- GeCl2 (Pnma): rVV10 (remark: doubtful: it relaxed to a cell whose proportions differ from the given one's by over 8%) highest Γ-point phonon frequency of the simulation cell 420.4 1/cm
- orthorhombic AlAs4Ga4InP2 (C222): HSE06 hybrid DFT highest Γ-point phonon frequency of the simulation cell 382.9 1/cm, enthalpy of mixing ΔH_mix from the I-4m2 end members InGa2PAs2 and AlGa2PAs2 0.377 meV per atom
- GdGeO (C2/m), on the lattice of GdSiO: DFT (PBEsol) highest Γ-point phonon frequency of the simulation cell 490.6 1/cm, largest atomic spin magnetic moment 6.799 μB
- monoclinic InLi2Na3O4 (C2): r2SCAN meta-GGA highest Γ-point phonon frequency of the simulation cell 556.2 1/cm
- MgWO4 (I41/a): r2SCAN meta-GGA highest Γ-point phonon frequency of the simulation cell 905.4 1/cm
- monoclinic H6Li2OS3 (Cm): HSE06+D3 highest Γ-point phonon frequency of the simulation cell 3892 1/cm
- hexagonal Ga2Y (P63/mmc), on the lattice of CaGa2: PET-OMAD-S (machine-learned potential) highest Γ-point phonon frequency of the simulation cell 212.9 1/cm
- Cs2NaAsCl6 (Fm-3m): DFT (PBEsol) highest Γ-point phonon frequency of the simulation cell 278.8 1/cm
- Rb2Sc2F4BrCl3 (I4mm): r2SCAN+D3(BJ) highest Γ-point phonon frequency of the simulation cell 583.5 1/cm, enthalpy of mixing ΔH_mix from the P4/mmm end members RbScF2Cl2 and RbScF2Br2 2.068 meV per atom
- cubic CoSiTa (F-43m): GAM highest Γ-point phonon frequency of the simulation cell 384.1 1/cm
- K2PbI4 (C2/m): AM05 highest Γ-point phonon frequency of the simulation cell 111.2 1/cm
- cubic Cu8OSe3 (F-43m): HSE06 hybrid DFT highest Γ-point phonon frequency of the simulation cell 455.1 1/cm
- tetragonal CdHgS2 (P-4m2): DFT (PBEsol) highest Γ-point phonon frequency of the simulation cell 282.7 1/cm, enthalpy of mixing ΔH_mix from the F-43m end members CdS and HgS 3.683 meV per atom
- HfCl4 (I41/amd): r2SCAN meta-GGA highest Γ-point phonon frequency of the simulation cell 357.5 1/cm
- tetragonal AgCuS2Tl2 (P-4m2): vdW-DF-C09 highest Γ-point phonon frequency of the simulation cell 270.2 1/cm
- orthorhombic Ga2Ge2In2Se5Te (Amm2): PET-MAD-S 1.6 (machine-learned potential) highest Γ-point phonon frequency of the simulation cell 172.3 1/cm
- tetragonal AlKTe2 (I4/mcm): DFT (PBEsol) highest Γ-point phonon frequency of the simulation cell 335.5 1/cm
- Rb2VF4 (I4/mmm), +1% biaxial strain in the (001) plane, other dimensions held: DFT (PBEsol) highest Γ-point phonon frequency of the simulation cell 471.7 1/cm, largest atomic spin magnetic moment 2.327 μB, strain energy 1.329 meV per atom, average in-plane stress (tensile positive) 1.236 GPa
- monoclinic CdHg3Se2Te2 (C2): SOGGA highest Γ-point phonon frequency of the simulation cell 182.5 1/cm, enthalpy of mixing ΔH_mix from the I-42m end members CdHg3Se4 and CdHg3Te4 4.993 meV per atom
- tetragonal Cs2Na2SeTe (P4mm): DFT (PBEsol) highest Γ-point phonon frequency of the simulation cell 197.7 1/cm
- orthorhombic Cl3CsLi2 (Immm): DFT (PBEsol) highest Γ-point phonon frequency of the simulation cell 353.6 1/cm
- monoclinic Ag2FeInO4 (C2/m): DFT (PBEsol) highest Γ-point phonon frequency of the simulation cell 636.6 1/cm, largest atomic spin magnetic moment 3.688 μB
- trigonal Br6VZr (P-31m), at 4.5 GPa: r2SCAN+D3(BJ) highest Γ-point phonon frequency of the simulation cell 294.9 1/cm, largest atomic spin magnetic moment 2.440 μB
- MgS (I-4m2), on the lattice of MnS: PET-OMat-S (machine-learned potential) (remark: doubtful) highest Γ-point phonon frequency of the simulation cell 338.5 1/cm